Computed values

Formula; Space group; Method; Highest zone-centre vibration of the computed cell [cm⁻¹]
NaBaPbReO6; F-43m; DFT (PBEsol); 836.3
K2TaNbO6; Imm2; r2SCAN meta-GGA; 914.2